Calculated properties

Cu8In(100) surface (space group I4/mmm) (3.9 Å thick film) was studied in hybrid DFT (HSE06), where its average DOS within approximately ±0.2 eV of the Fermi level equals 0.225 states/eV per atom.
Within HISS, VW2Si6(001) surface (space group C222) (6.4 Å thick film) is found to have an average DOS within approximately ±0.2 eV of the Fermi level of 0.286 states/eV per atom.
Within optB88-vdW, TiSi2-type TiGe2(010) surface (10.7 Å thick film) is found to have an average DOS within approximately ±0.2 eV of the Fermi level of 0.511 states/eV per atom.
Ca4Sb2N(100) surface (space group I4/mmm) (11.8 Å thick film) was studied in r2SCAN+SOC, where its average DOS within approximately ±0.2 eV of the Fermi level equals 0.554 states/eV per atom.
In2S2Se (space group C2/c) was studied in DFT-LDA, where its average DOS within approximately ±0.2 eV of the Fermi level equals 0.137 states/eV per atom.
Within DFT (r2SCAN), Ta3W4(001) surface (space group I4/mmm) (11.3 Å thick film) is found to have an average DOS within approximately ±0.2 eV of the Fermi level of 0.911 states/eV per atom.
Within hybrid DFT (HSE06), ScHfIrCo(110) surface (space group F-43m) (4.5 Å thick film) is found to have an average DOS within approximately ±0.2 eV of the Fermi level of 0.585 states/eV per atom, a spin polarization around the Fermi energy of -26.76 % and a largest single-site spin moment (m_max) of 1.755 Bohr magnetons.
AuAg2In(100) surface (space group I-4m2) (6.3 Å thick film) was studied in DFT (PBEsol), where its average DOS within approximately ±0.2 eV of the Fermi level equals 0.314 states/eV per atom.